LaMgB5O10 in P21/c | DFT-r2SCAN | average Bader charge of La 2.28 e | average Bader charge of Mg 1.78 e | average Bader charge of B 2.43 e | average Bader charge of O -1.62 e
Fe3ZnB2 in C2/m | DFT-r2SCAN | average Bader charge of Fe 0.38 e | average Bader charge of Zn 0.07 e | average Bader charge of B -0.60 e
Al7Pt4La3 in C2/m, No. 12 | DFT-r2SCAN | average Bader charge of La 1.47 e | average Bader charge of Pt -3.13 e | average Bader charge of Al 1.16 e
BiRb2F6 in P21/c, No. 14 | DFT-r2SCAN | average Bader charge of Rb 0.93 e | average Bader charge of Bi 2.52 e | average Bader charge of F -0.73 e
antiperovskite AgFe3N | DFT-r2SCAN | average Bader charge of Fe 0.69 e | average Bader charge of Ag -0.50 e | average Bader charge of N -1.58 e
CoLa3SiS7 in P63, No. 173 | DFT-r2SCAN | average Bader charge of La 1.93 e | average Bader charge of Co 0.64 e | average Bader charge of Si 2.72 e | average Bader charge of S -1.31 e
K5CmMo4O16 in P2/m, No. 10 | DFT-r2SCAN | average Bader charge of K 0.88 e | average Bader charge of Cm 2.23 e | average Bader charge of Mo 2.70 e | average Bader charge of O -1.09 e
Y3CeCs3Se8 in R-3m, No. 166 | r2SCAN+rVV10 | average Bader charge of Cs 0.79 e | average Bader charge of Ce 1.86 e | average Bader charge of Y 1.97 e | average Bader charge of Se -1.27 e
Tl4CsBr5 in Immm, No. 71 | r2SCAN+rVV10 | average Bader charge of Cs 0.82 e | average Bader charge of Tl 0.67 e | average Bader charge of Br -0.70 e
PtF4 in P2/c, No. 13 | r2SCAN+rVV10 | average Bader charge of Pt 1.98 e | average Bader charge of F -0.50 e
Ba6Ge2ON in Fm-3m, No. 225 | r2SCAN+rVV10 | average Bader charge of Ba 1.22 e | average Bader charge of Ge -1.96 e | average Bader charge of O -1.50 e | average Bader charge of N -1.88 e
Ga2CoTa6 in P-62m, No. 189 | DFT-r2SCAN | average Bader charge of Ta 0.65 e | average Bader charge of Co -1.60 e | average Bader charge of Ga -1.14 e
InAgPdCa in F-43m, No. 216 | DFT-r2SCAN | average Bader charge of Ca 1.36 e | average Bader charge of Pd -0.92 e | average Bader charge of Ag -0.55 e | average Bader charge of In 0.12 e
AlPd3Sr2Ge4 in P-4m2, No. 115 | DFT-r2SCAN | average Bader charge of Sr 1.39 e | average Bader charge of Pd -0.78 e | average Bader charge of Al 1.50 e | average Bader charge of Ge -0.48 e
CsPb2PdBr8 in P-1 | r2SCAN+rVV10 | average Bader charge of Cs 0.86 e | average Bader charge of Pb 1.22 e | average Bader charge of Pd 0.66 e | average Bader charge of Br -0.49 e
Mg5Si3 in I4/mcm, No. 140 | DFT-r2SCAN | average Bader charge of Mg 1.53 e | average Bader charge of Si -2.55 e